With HSE06, we obtain for the (11-20) surface of VZrCN (space group R-3m) (4.6 Å film) (remark: doubtful: it includes the strain energy of another functional's geometry) a surface energy of 2.67 J/m². With PET-OMat-S (machine-learned potential), we obtain for the (110) surface plane of MgSc<sub>2</sub>In (space group Pmmm) (10.3 Å slab) a surface energy of 1.00 J/m². With r2SCAN+rVV10, we obtain for the (11-20) surface plane of HfZrCS (space group R3m) (5.0 Å slab) a surface energy of 2.63 J/m². Calculations on the (0001) surface plane of BaMo<sub>3</sub>Se<sub>3</sub> (space group P6<sub>3</sub>/m) (11.2 Å slab) with HSE06 (remark: doubtful: it includes the strain energy of another functional's geometry) yield a surface energy of 0.88 J/m². With PBEsol, we obtain for the (100) surface of SrAg2SbAs (space group P4/nmm) (4.6 Å film) a surface energy of 0.63 J/m². With optPBE-vdW, we obtain for the (101) surface plane of CrCo<sub>5</sub>Ga<sub>4</sub> (space group P4/mmm) (8.3 Å slab) (remark: doubtful: it includes the strain energy of another functional's geometry) a surface energy of 2.31 J/m². Calculations on the (100) surface plane of TaNbIn (space group I4mm) (6.9 Å slab) with HSE06 (remark: doubtful: it includes the strain energy of another functional's geometry) yield a surface energy of 2.33 J/m². Calculations on the (11-20) surface plane of BaSr<sub>2</sub>Mg<sub>2</sub>In<sub>2</sub> (space group R-3m) (7.8 Å slab) with r2SCAN+SOC (remark: doubtful: it includes the strain energy of another functional's geometry) yield a surface energy of 0.64 J/m². Calculations on the (11-20) surface of Bi2Sb2Te3 (space group R-3m) (6.6 Å film) with HISS (remark: doubtful: it includes the strain energy of another functional's geometry) yield a surface energy of 0.38 J/m². With optB88-vdW, we obtain for the (001) surface plane of NiHfAs<sub>2</sub> (space group Pnma) (19.4 Å slab) (remark: doubtful: it includes the strain energy of another functional's geometry) a surface energy of 1.47 J/m². With LDA, we obtain for the (10-11) surface plane of Y<sub>3</sub>Co<sub>2</sub> (space group P-3m1) (9.8 Å slab) (remark: doubtful: it includes the strain energy of another functional's geometry) a surface energy of 1.29 J/m². Calculations on the (110) surface plane of Ta<sub>5</sub>W<sub>4</sub>Cu (space group P4/mmm) (9.1 Å slab) with r2SCAN+SOC yield a surface energy of 2.92 J/m². Calculations on the (110) surface plane of L21 TaCo<sub>2</sub>Ga (4.2 Å slab) with WC (remark: doubtful: it includes the strain energy of another functional's geometry) yield a surface energy of 2.47 J/m². Calculations on the (010) surface plane of AlNbO<sub>4</sub> (aluminum orthoniobate) (space group C2/c) (10.1 Å slab) with HSE06 yield a surface energy of 1.52 J/m². With HSE12, we obtain for the (11-20) surface plane of BaMgCu<sub>2</sub> (space group P6<sub>3</sub>/mmc) (9.0 Å slab) (remark: doubtful: it includes the strain energy of another functional's geometry) a surface energy of 0.64 J/m². With HSE06, we obtain for the (101) surface of Th2Ge (space group I4/mcm) (6.9 Å film) (remark: doubtful: it includes the strain energy of another functional's geometry) a surface energy of 1.40 J/m². With PET-MAD-S 1.6 (machine-learned potential), we obtain for the (11-20) surface plane of In<sub>3</sub>Te<sub>2</sub> (space group R-3m) (6.5 Å slab) a surface energy of 0.28 J/m². Calculations on the (001) surface plane of MgHf<sub>2</sub>O<sub>5</sub> (space group Cmcm) (10.4 Å slab) with PBEsol yield a surface energy of 1.83 J/m². With r2SCAN+rVV10+SOC, we obtain for the (001) surface of Ru5AuGa6 (space group Immm) (19.1 Å film) (remark: doubtful: it includes the strain energy of another functional's geometry) a surface energy of 2.19 J/m². Calculations on the (10-11) surface of Au2AgZn4 (space group R-3m) (3.7 Å film) with r2SCAN+SOC (remark: doubtful: it includes the strain energy of another functional's geometry) yield a surface energy of 0.97 J/m². Calculations on the (11-20) surface of SrBeSbH (space group P3m1) (4.2 Å film) with MS-PBEl (remark: doubtful: it includes the strain energy of another functional's geometry) yield a surface energy of 0.62 J/m². With PBEsol, we obtain for the (101) surface plane of AgTaO<sub>3</sub> (silver tantalate) (space group P4/mbm) (9.6 Å slab) a surface energy of 0.84 J/m². With optB88-vdW, we obtain for the (100) surface of Rb5H3Cl2 (space group C2/m) (12.5 Å film) (remark: doubtful: it includes the strain energy of another functional's geometry) a surface energy of 0.41 J/m². Calculations on the (110) surface of Sr4Mg3Ag (space group P4/mmm) (11.4 Å film) with r2SCAN+rVV10 yield a surface energy of 0.61 J/m².